Computed values

The band of the antisymmetric C-H stretch of CH3 bonded to Si (2 modes per cell) at the reacting site before the step Cl* + SiMe3* → SiMe3Cl (earlier: SiMe3Cl dissociates at its bond to Cl) on bare (110)-oriented Mo (1.1 nm² per periodic cell) was studied in rev-vdW-DF2 (remark: not checked against measurements), where its infrared intensity (per cell, field normal to the surface) equals 3.3 km/mol.

The point defect Rh(Ta) in TaB2 (P6/mmm, No. 191) was studied in r2SCAN (remark: not checked against measurements; the ideal crystal is unstable in this method), where its solution energy (against bulk Rh and bulk Ta) equals 1.72 eV.

Cl loss from SiH2Cl2* to give SiH2Cl* and Cl* on the Si-terminated (10-12) facet of NbSi2 already carrying 6.5 Br adatoms per nm² (slab cell with a surface area of 1.53 nm²) was studied in r2SCAN+rVV10//rev-vdW-DF2 (remark: the same calculation in rev-vdW-DF2 missed its lab check on clean surfaces' barriers; the surface itself rearranges; an adsorbed state may be short-lived; the layer rearranges into a higher form than its reference, and a lower one may exist; only an estimate, as no saddle converged), where its activation barrier from the adsorbed reactant equals 1.38 eV.

The point defect Co(Y) in cubic Y2O3 (6-coordinate Y site, mean Y–O bond length 2.28 Å, spin-only moments 5 μB (charge +3) and 6 μB (charge +2)) was studied in HISS (remark: the same atoms are lower as another defect; may be a broken-symmetry spin state; the spin is unsure; a lower electronic state was found; the host also self-traps holes; such barriers missed their lab check, and real ones can be far lower), where its classical capture barrier from the configuration-coordinate curves (hole capture at charge +2) equals 0.06 eV and its Marcus capture barrier (hole capture at charge +2) equals 0.06 eV.

A Zn atom (bonded to 4 O; 2.84 Å from the defect) at interstitial H (charge -1; as a hydroxyl; nearest metals Zn at 2.4 Å, Zn at 2.5 Å, Zn at 2.7 Å, Zn at 2.8 Å and Zn at 2.8 Å) in amorphous InZnO_x (In/Zn = 1/5) was studied in HSE06 on r2SCAN geometries (remark: such values missed their lab check; a learned potential made the glass; it may ionize in a larger cell; metals trap two of the electrons, and in HSE06 such forms are almost never as stable as charge +1), where its quadrupole coupling C_Q of ⁶⁷Zn equals 15.7 MHz.

Within BEEF-vdW on rescaled rev-vdW-DF2 geometries, the NiSi(010) slab with one S atom substituted at the Si site 5.0 Å below its Ni/Si-terminated surface (lattice parameters b < a < c) (remark: the same calculation in rev-vdW-DF2 missed its lab check on pure metals) is found to have a substitution energy (S taken from gaseous H2S minus H2, Si returned to solid Si) of 1.07 eV.

A Ga atom (bonded to 4 O and 1 H; to 4 O without the defect; 1.94 Å from the defect) at an O vacancy with one H 4.1 Å away (charge +1; as H on metal; the missing O was bonded to 3 Ga; the metals nearest to the vacant site are Ga at 2.2 Å, Ga at 2.6 Å, Ga at 2.9 Å, Ga at 3.1 Å and Ga at 3.1 Å) in amorphous InGaO_x (In/Ga = 1/5) was studied in r2SCAN (remark: such values missed their lab check; a learned potential made the glass), where its quadrupole coupling C_Q of ⁷¹Ga equals -20.7 MHz and its field-gradient asymmetry η equals 0.66.

Within r2SCAN, the point defect N(O) in hafnon (HfSiO4) is found to have a Bader charge of the N atom (defect charge +5) of 0.63 e, a Bader charge of the N atom (defect charge +4) of 0.41 e, a Bader charge of the N atom (defect charge 0) of -1.47 e and a Bader charge of the N atom (defect charge -1) of -1.98 e.

the gas-phase dissociative ionization e⁻ + NiCp(OH) → NiCp⁺ + OH + 2 e⁻ was studied in CCSD(T)//ωB97X-D3(BJ) (remark: not checked against measurements), where its thermochemical threshold energy at 0 K equals 11.03 eV.

Cleavage along the (100) plane of BN (F-43m, No. 216) (cleavage between adjacent B and N planes spaced 0.90 Å apart) was studied in r2SCAN (remark: on a k-mesh that may miss the band edges), where its theoretical band gap (at a rigid opening of 0.15 Å) equals 4.36 eV, its theoretical band gap (at a rigid opening of 0.3 Å) equals 3.06 eV, its theoretical band gap (at a rigid opening of 0.45 Å) equals 1.35 eV, its theoretical band gap (at a rigid opening of 0.55 Å) equals 0.24 eV, its theoretical band gap (at a rigid opening of 0.6 Å) equals 0.00 eV and its theoretical band gap (at a rigid opening of 0.8 Å) equals 0.00 eV.

Within rev-vdW-DF2, the surface reaction Co(CH2CHCH2)(CO)3(ads) + H(ads) → Co(CO)3(ads) + CH3CHCH2(ads) on Co/Si-terminated CoSi2(110) (remark: this method puts whole depositions too far uphill; an adsorbed state has a lower form, perhaps behind a barrier) is found to have a reaction energy (each species adsorbed separately) of -3.02 eV.

Within r2SCAN on HSE06 geometries, the Cu(i)–La(Hf) complex in baddeleyite-type HfO2 (charge +1, spin 1/2, about C1 symmetry, nucleus: Cu with 4 O at 1.91 to 1.92 Å and 2 Hf at 2.56 Å, part of the defect and with the most spin) (remark: transition-metal guests' couplings missed their lab check; much of the isotropic part may be the PAW potential's error; the orbital term is left out, and may be large) is found to have an isotropic ⁶³Cu hyperfine coupling a of -354 MHz.

An ordered monolayer of the thiol C6H6S (R-SH → RS* + H*, R = phenyl, H* on a surface anion) on unpassivated (110) face of rutile-structured SnO2 (packing density 3.11 molecules/nm², 2 per supercell) was studied in r2SCAN+rVV10 on rev-vdW-DF2 geometries (remark: this kind of calculation missed its lab check; sensitive to the slab's thickness; such changes were mostly too negative), where its change in work function on coating (the step in the vacuum level, with no band bending) equals -1.30 eV.

An F atom (bonded to W; one of 6 alike) of intact adsorbed WF6 on NH2/NH-terminated β-Si3N4(10-10) with 4.5 NH2 nm⁻² and 4.5 NH nm⁻² (adsorption density 0.76 nm⁻²) was studied in PBEsol ΔSCF on r2SCAN+rVV10 geometries (remark: not checked against measurements; a bond of the surface opens; less sure, as electrons probably drifted into a level that the hole pulls down), where its core-level F 1s binding-energy shift (relative to F bonded to W in gaseous WF6) equals -4.48 eV.

Within r2SCAN + T-matrix and Boltzmann transport, the point defect Cr(Ga) in alpha-Ga2O3 (charge q = 0, 2S = 3, n_def = 1×10²⁰ cm⁻³, direction-averaged) (remark: this method missed its lab check; leaves out scattering by the defect's spin or reorientation) is found to have a lattice thermal conductivity at 300 K (with only the defect's mass change) of 16.3 W/(m K) and a lattice thermal conductivity at 300 K (with only the defect's force-constant change) of 16.1 W/(m K).

Within transition-state theory with Eckart tunneling on PBE0-D3(BJ)//ωB97X-D3(BJ), the gas-phase ligand exchange Pt(CH3)3Cp + BH3 → PtH(CH3)2Cp + BH2CH3 (remark: not checked against measurements) is found to have a log10 of the rate constant in cm³ molecule⁻¹ s⁻¹ (400 °C, high-pressure limit) of -17.9.